Simulation summary

Q: What does DFT-PBEsol give for orthorhombic LaNdNi4Ge2Sb2 (No. 74) (remark: doubtful)?
A: The mixing energy relative to LaNi2GeSb and NdNi2GeSb in the P4/nmm structure is 1.383 meV atom⁻¹.